Computed values

compound	functional	remark	0 K dissociation energy [eV]
Mn(CF3)(CO)4⁺ → Mn(CO)4⁺ + CF3 (gas phase)	ωB97M-V//ωB97X-D3(BJ)	not checked against measurements; far from the other functionals; a ground state's spin is unsure	1.23
gas-phase dissociation FeCpEt(CO)2⁺ → FeCp(CO)2⁺ + C2H5	ωB97M-V//ωB97X-D3(BJ)	not checked against measurements	1.33